DFT results

formula & case & theory & remark & defect charge state with EF aligned to the electrode Fermi level [e] & electron transfer to the electrode from the defect (QTAIM/Bader), number of electrons & net Bader charge of the Al atom [e] & minimum bond length at the Al atom (Al–O bond) [Å] \\
\hline
Al on Hf's site in a stack of amorphous HfO₂ between TiN(001) electrodes & in amorphous HfO₂, 8.8 Å from the outermost electrode layer at interface 2, site with 6 O nearest neighbours, areal density 8.6×10¹³ cm⁻² & r2SCAN & one site in one model & -1 & -0.43 & 2.59 & 1.88 \\